| compound | symmetry | method | remark | result |
|---|---|---|---|---|
| tetragonal Cu<sub>2</sub>CrSe<sub>4</sub> | P-42m, no. 111 | r²SCAN+rVV10 and r²SCAN | signs depend on the cell's orientation | piezoelectric stress coefficient e<sub>14</sub> 0.09 C/m2; piezoelectric stress coefficient e<sub>36</sub> 0.23 C/m2 |
| stannite Ag2CdGeSe4 | I-42m | r²SCAN+rVV10 | has imaginary modes; without LO-TO splitting | ω<sub>max</sub>(Γ) 272 cm⁻¹ |